| formula | space group | case | method | remark | result |
|---|---|---|---|---|---|
| Ni-decorated Σ11 (113)[1-10] STGB of FCC Rh | - | substitutional at Rh site, 1.19 solute atoms/nm² | GGA-PBEsol | the functionals differ on the solute's moment | magnetic moment of the Ni solute 0.00 Bohr magnetons |
| gas-phase reaction HfCpCl3 + cyclo[NHSiH2NHSiH2] → Hf(NHSiH2NHSiH2Cl)CpCl2 | - | second reactant: a molecular model of a silazane ring of two Si; surface modeled: silicon nitride | ωB97X-D3(BJ) | a structure keeps a stray imaginary mode | R_Si–N (reacting bond in reactant 2) 1.73 Å; Mayer bond order in reactant 2 of the Si–N bond involved in the reaction 1.05; Hirshfeld charge of the reacting Si atom in the second reactant 0.42 e |
| OH⁻ + HfF(OH) fragmentation channel of gas-phase HfF(OH)2⁻ | - | - | ωB97M-V//ωB97X-D3(BJ) | not checked against measurements | energy of dissociation at 0 K 4.33 eV |
| SiF2I2 adsorbed on Si-terminated Mo3Si(110) | - | - | RPBE//rev-vdW-DF2 | the same calculation in rev-vdW-DF2 missed its lab check on binding energies; some starts fell apart, so it may be short-lived | harmonic free energy of adsorption at 10 Pa and 200 °C 0.80 eV; harmonic free energy of adsorption at 10 Pa and 300 °C 1.06 eV; harmonic free energy of adsorption at 10 Pa and 400 °C 1.32 eV |
| molecule of O2 occupying an interstice of an amorphous InGaZnO4 network quenched at 3 kelvin per picosecond | - | at a site beside a void where it rests at charge 0 as a triplet O2 molecule, with O bonded to Zn at 2.25 Å, and O bonded to In at 2.52 Å, Fermi level at the conduction band minimum, against O2 gas | HSE | a learned potential made the glass; not checked against measurements, and a related check on crystals missed; without dispersion; one site in one model | formation energy in charge state 0 1.37 eV; formation energy in charge state -1 0.39 eV; formation energy in charge state -2 -0.06 eV |
| the reaction CoCp(CO)2* → Co(cyclo[CCHCHCHCH])(CO)2* + H* on Si-terminated CoSi2(111) precovered with 16.1 Si per nm² | - | 1.49 nm² cell | harmonic transition-state theory on RPBE//rev-vdW-DF2 | the barrier may be too high, as the path starts above the reactants' lowest state; the barrier may be too low, as DFT didn't follow the whole path; may be too fast, as any rise to the separated fragments isn't counted; the reactant is unbound in this method, so this means little | log₁₀ of the forward rate constant k_f (s⁻¹) at 200 °C 5.2; log₁₀ of the forward rate constant k_f (s⁻¹) at 300 °C 6.7; log₁₀ of the forward rate constant k_f (s⁻¹) at 400 °C 7.7 |
| cubic nickel monoaluminide (NiAl) | Pm-3m | step along [011] on the Al-ended (100) surface, vicinal (5 -1 1), 10.1 Å terraces, step height one layer, no reconstruction, lowest-energy PBEsol edge termination at mid-range μ, minimum edge CN = 7 on Al, Al deficit of 1 per period vs. bulk plus terraces | r2SCAN+rVV10 on rescaled PBEsol geometries | such dipoles came out smaller than the few measured ones | step dipole per period along the edge (positive values lower the work function) -0.173 D |
| gas-phase reaction Al(CH3CH(CH2)CH3)2Cp → AlCp + CH3CH(CH3)CH2CH2CH(CH3)CH3 | - | - | optB88-vdW//PBE0-D3(BJ) | not checked against measurements | reaction enthalpy Δ_rH at T = 298 K 26.2 kJ/mol |
| Sc(CH3C(O)CHC(CH2)O)(acac)2 adsorbed on Sc/Si-terminated ScSi(010) (axes c < a < b) | - | acac: acetylacetonate | RPBE//rev-vdW-DF2 | the same calculation in rev-vdW-DF2 missed its lab check; the program warned about an electronic state | formation energy referenced to solid Sc and gas-phase CH4, H2O and H2 10.87 eV |
| third transition state in the aqueous cleavage of the Si-Si bond of SiH2-SiH2 in the ring SiH2(SiH2)5 (a cluster model of amorphous silicon) by water | - | 3 further explicit waters, in pure water, associative path; at this point: 2 H transfers | ωB97M-V/SMD//B3LYP-D4 | - | central Si atomic charge (IAO) 0.85 e; IAO atomic charge on the departing Si atom -0.13 e |
| atomic H adsorbed on Al/Sc-terminated Al3Sc(111) precovered with 16.4 Al per nm² | - | lateral cell area: 1.16 nm² | r2SCAN+rVV10//rev-vdW-DF2 | the same calculation in rev-vdW-DF2 missed its lab check on clean surfaces; the surface itself rearranges | ΔE_f (vs. H2(g)) -0.22 eV; change in adsorption energy relative to the clean surface (positive = weaker binding) 0.29 eV |
| gaseous WF5(NEt2) | - | name: (diethylamido)pentafluorotungsten | binary-encounter-Bethe (BEB) theory on Hartree-Fock orbitals with an ωB97M-V threshold | not checked against measurements; Hartree-Fock's electronic state may differ from DFT's | total electron impact ionisation cross-section at 70 eV 18.1 Å²; total electron impact ionisation cross-section at 100 eV 18.9 Å²; total electron impact ionisation cross-section at 200 eV 16.6 Å²; total electron impact ionisation cross-section at 500 eV 10.5 Å²; total electron impact ionisation cross-section at 1000 eV 6.61 Å² |
| one O2 molecule on freestanding O-doped porous monolayer h-BN (one N and the three adjacent atoms removed, O substituting for the 6 rim atoms) | - | at the penetration transition state | r2SCAN+rVV10 | - | highest harmonic vibrational frequency of the guest (sheet fixed) 1662 cm⁻¹; ω_harm of the guest (2nd highest mode, fixed sheet) 243 cm⁻¹; 3rd highest guest harmonic frequency in the rigid-membrane approximation 235 cm⁻¹; 4th highest harmonic frequency from the guest-only partial Hessian 209 cm⁻¹; 5th highest harmonic frequency from the guest-only partial Hessian 204 cm⁻¹ |
| polar orthorhombic (Pca21) HfO2 with Ba on 6.25% of the cation sites and compensating vacancies on 3.12% of the O sites | - | stress-free, one quasi-random Hf30Ba2O62 cell, single domain, axis 1 the long one and 3 along the polarization as counted from fluorite | DFT-LDA | not checked against measurements | piezoelectric charge coefficient (d33) -3.2 pm/V; piezoelectric charge coefficient (d31) -1.0 pm/V; piezoelectric charge coefficient (d32) -3.6 pm/V; piezoelectric charge coefficient (d15) -2.4 pm/V; piezoelectric charge coefficient (d24) 5.3 pm/V; d33,f of a substrate-clamped film along the c axis -4.69 pm/V |
| cubic ruthenium monoaluminide (RuAl) | Pm-3m | free-standing 0.78 nm thick (111) film, 9 atomic planes thick, aluminum outermost on each side | PBEsol + non-self-consistent spin-orbit coupling on rescaled r2SCAN geometries | - | Fermi-level DOS per atom 0.554 states/(eV atom) |
| Ta2O5 (amorphous) | - | reaction Ta-O + NH3 → Ta-NH2 + H-O of one molecule with one Ta-O bond, one typical bond, r = 2.13 Å, θ(Ta–O–Ta) = 98°/147° to it, nearest neighbors of attacked Ta: 6 O, of leaving O: 3 Ta | PBE0-D3(BJ) on r2SCAN+rVV10 geometries | the same calculation in r2SCAN+rVV10 missed its lab check on reaction energies; a learned potential made the glass; other bonds change too; the search is unsure in glasses with a metal; the attacked bond doesn't fully break | energy of the product minus that of the free molecule plus the empty glass 1.03 eV |
| the gas-phase dissociative ionization e⁻ + AlCl(SH) → AlCl⁺ + SH + 2 e⁻ | - | - | PBE0-D3(BJ)//ωB97X-D3(BJ) | not checked against measurements | thermochemical threshold at 0 K 11.28 eV |
| amorphous SiO2 with 4.1 OH/nm² | - | reaction [C2H3O2]* + Ru(EtCp)(dmpd) → dmpd* + [C2H3O2]Ru(EtCp) (Ru(EtCp)(dmpd) = (2,4-dimethylpentadienyl)(ethylcyclopentadienyl)ruthenium) at a full inhibitor layer of acetic acid (bound by AcOH + OH* → C2H3O2* + H2O; 3.4 per nm²), less one molecule per cell,, slab cell with a surface area of 1.45 nm² | optB88-vdW//r2SCAN+rVV10 | not checked against measurements; one patch of a glass that a learned potential made; the slab has a lower form | ΔE_rxn (separated reactants → separated products) 1.82 eV |
| CCHCH(O)CHC* → CCHCHO* + CHC* on Ir(111) | - | - | r2SCAN+rVV10//rev-vdW-DF2 | not checked against measurements | energy of reaction with all species adsorbed separately 0.01 eV |
| amorphous phase of In-Ga-Zn-O with 5:1:6 cation stoichiometry | - | In atom (bonded to 5 O; 3.76 Å from the defect) at interstitial H (charge +1; as a hydroxyl; nearest metals Zn at 2.2 Å, Zn at 2.5 Å, In at 2.6 Å, In at 2.7 Å and Ga at 2.9 Å) | r²SCAN | not checked against measurements; a learned potential made the glass; without the cell's charged background, about 0.2 eV higher per unit of positive charge; with the core hole its sign may differ | In 1s binding energy shift in the initial-state approximation, relative to the In mean in the pristine film 0.13 eV; In 1s binding energy shift without final-state effects, relative to the same atom in the absence of the defect 0.06 eV |
| gas-phase reaction AlFCl2 → AlCl2 + F | - | - | a collision-limit estimate on PBE0-D3(BJ) | not checked against measurements | log₁₀ of the upper-bound high-pressure-limit rate coefficient in s⁻¹ at 200 °C -50.5; log₁₀ of the upper-bound high-pressure-limit rate coefficient in s⁻¹ at 300 °C -38.7; log₁₀ of the upper-bound high-pressure-limit rate coefficient in s⁻¹ at 400 °C -30.4 |
| a-Ga2O3 | - | O atom (bonded to 3 Ga at 1.84 to 1.97 Å), pristine, quenched model 4 | r2SCAN with semicore states | such values missed their lab check; a learned potential made the glass | C_Q (e²qQ/h) of ¹⁷O 4.67 MHz |
| Ga-site Al in free-standing GaS single layer | - | - | rev-vdW-DF2 | - | lowest-energy charge state for a mid-gap Fermi level 0.00 e |
| Cu2O(100) model of the Cu native oxide, with 5.6 bridging OH sites per nm² | - | reaction [C6H6N]* + MoCl5 → Cl* + [C6H6N]MoCl4 at a full inhibitor layer of aniline (bound by aniline + OH* → C6H6N* + H2O; 4.2 per nm²), slab cell with a surface area of 1.43 nm² | rev-vdW-DF2//r2SCAN+rVV10 | not checked against measurements; a surface atom is drawn up, over an unknown barrier; other bonds change too | ΔE_rxn (separated reactants → separated products) 0.38 eV |
| gas-phase electron–Al(CF3)Cl collision process yielding the Al(CF3)⁺ fragment ion, a neutral Cl atom and 2 free electrons | - | - | ωB97M-V//ωB97X-D3(BJ) | not checked against measurements | thermochemical threshold at 0 K 11.89 eV |
| amorphous phase of In-Ga-Zn-O with 5:1:3 cation stoichiometry | - | O atom (neighbours Ga at 1.84 Å (which has 4 O), Zn at 1.94 Å (4 O), In at 2.08 Å (5 O); 3.46 Å from the defect) at an O vacancy (charge +2; the missing O was bonded to 3 In and 1 Zn; nearest metals Zn at 2.1 Å, In at 2.5 Å, In at 2.8 Å, In at 2.9 Å and Zn at 3.2 Å) | r2SCAN with a full core hole | such values missed their lab check; a learned potential made the glass; includes a lasting rearrangement of the glass | defect-induced shift of the same atom's O K-edge onset -0.31 eV; ΔE_centroid (O K-edge XAS, relative to the same atom without the defect) 0.21 eV |
| gas-phase dissociative electron attachment e⁻ + GeH2MeCl → GeH2Me + Cl⁻ | - | - | ωB97M-V//ωB97X-D3(BJ) | not checked against measurements | thermochemical threshold at 0 K 0.66 eV |
| SiI4* dissociation to SiI3* + I* on Si-terminated IrSi(011) (cell axes ordered b < a < c) | - | - | harmonic transition-state theory on rev-vdW-DF2 | this method missed its lab check on barriers; it probably has a faster way to split; an earlier saddle may be higher; a reactant or product has no intact minimum | base-10 logarithm of the per-site reverse rate constant in s⁻¹ at 300 °C and unit coverages -1.1 |
| rutile TiO2 with 2 Ti replaced by Al and 1 oxygen vacancy in a supercell of 8 formula units | - | film orientation: (100), in-plane lattice: clamped to RuO2, space group: P1, configuration: lowest in energy found | r2SCAN+rVV10 | not checked against measurements; functionals give different space groups | strain-induced energy change ΔE from the zero-stress state 72.2 meV per formula unit; mean in-plane stress (positive for tension) 7.0 GPa; in-plane lattice-mismatch strain via basal parameter a (negative if compressive) -1.49 %; in-plane strain imposed via lattice parameter c (positive = tensile) 5.16 % |
| YF3(010) | - | reaction Y(NH3)2* + 3 F* → Y vacancy + YF3(NH3)2(g) at a top Y atom (originally bonded to 8 F), 1.66 nm² cell | rev-vdW-DF2//r2SCAN+rVV10 | not checked against measurements; a state may be metastable | E_des of the etch product 3.78 eV |
| amorphous Al2O3 with 7.2 OH/nm² | - | isopropoxodimethylaluminium adsorbed on a full inhibitor layer of acetic acid (bound by AcOH + OH* → C2H3O2* + H2O; 5.4 per nm²), less one molecule per cell,, 1.11 nm² supercell, gas pressure 10 Pa | transition-state theory on HSE06-D3(BJ)//r2SCAN+rVV10 | not checked against measurements; one patch of a glass that a learned potential made; the reference layer relaxed to a lower form; the slab has a lower form; with estimated vibrations | log₁₀ of the equilibrium fractional surface coverage of the undissociated molecule at 250 °C, reactions excluded -2.0 |
| the gas-phase dissociation Ta(NtBu)F3 → TaF3 + NtBu | - | - | B2GP-PLYP-D3(BJ)//ωB97X-D3(BJ) | not checked against measurements | 0 K bond dissociation energy 6.15 eV |